First-principles data

According to r2SCAN, hexagonal AuGe (P6$_{3}$/mmc) has a ρλ figure of merit along the worst transport axis of 11.4 ×10⁻¹⁶ Ω m².

At the r2SCAN level, Ta6GaAl (R-3) shows a ρλ figure of merit along the worst transport axis of 10.1 ×10⁻¹⁶ Ω m².

According to r2SCAN, monoclinic Pd$_{2}$Y$_{3}$Si$_{4}$ (C2/m) has a ρλ figure of merit along the worst transport axis of 39.8 ×10⁻¹⁶ Ω m².

At the r2SCAN level, monoclinic GaNi$_{4}$Nb (C2/m) shows a ρλ figure of merit along the worst transport axis of 27.1 ×10⁻¹⁶ Ω m².

At the r2SCAN level, orthorhombic SnTi$_{3}$O (Cmcm) shows a ρλ figure of merit along the worst transport axis of 24.8 ×10⁻¹⁶ Ω m².

At the r2SCAN level, monoclinic Al$_{3}$Mn$_{4}$Ti$_{2}$C$_{3}$ (C2/c) shows a ρλ figure of merit along the worst transport axis of 64.2 ×10⁻¹⁶ Ω m².

At the r2SCAN level, orthorhombic GaMoSc (Imma) shows a ρλ figure of merit along the worst transport axis of 20.8 ×10⁻¹⁶ Ω m².

At the r2SCAN level, orthorhombic Ag$_{2}$EuBa (Pmn2$_{1}$) shows a ρλ figure of merit along the worst transport axis of 32.0 ×10⁻¹⁶ Ω m² and a current spin polarization of -12 %.